DFT (r2SCAN) gives Rb3Hg2Cl2F5 [I4/mmm] a n(F 2p) per atom summed over filled states of 5.8 and a band center ε_2p − E_VBM of occupied F states of -2.62 eV. DFT (r2SCAN) gives Sc7Si2Te2 [Imm2] a n(Te 5p) per atom summed over filled states of 4.6 and a DOS-weighted average of E − E_F over occupied Te 5p states of -4.39 eV. DFT (r2SCAN) predicts that Fr3La(AsO4)2 [P-3m1] has a n(La 5d) per atom summed over filled states of 1.2, a band center ε_5d − E_VBM of occupied La states of -2.83 eV, a n(La 4f) per atom summed over filled states of 0.2, a band center ε_4f − E_VBM of occupied La states of -1.72 eV, a n(As 4s) per atom summed over filled states of 0.5 and a band center ε_4s − E_VBM of occupied As states of -7.51 eV. r2SCAN+rVV10 gives ordered Zr0.5Ti0.5Se2 [P2/m] a n(Zr 4d) per atom summed over filled states of 2.7, a n(Ti 3d) per atom summed over filled states of 2.6, a DOS-weighted average of E − E_F over occupied Ti 3d states of -2.97 eV, a n(Se 4p) per atom summed over filled states of 4.5 and a DOS-weighted average of E − E_F over occupied Se 4p states of -2.88 eV.